Computed values

[HSE] SZr2 (space group P63/mmc): DOS within ~0.4 eV of EF = 0.342 states/eV per atom